Computed values

DFT-PBEsol gives the band of the antisymmetric C-H stretch of CH3 bonded to Si (6 modes per cell) at the reacting site before the step O-SiMe3* + AlCl3 → O-AlCl2* + SiMe3Cl (earlier: SiMe3(NMe2) binds at O-H and loses NMe2 as HNMe2) on hydroxylated (101) face of α-cristobalite SiO2 with 4.9 OH nm⁻² present as single silanols (1.6 nm² cell) a mean bond distance of the stretching bonds of 1.104 Å.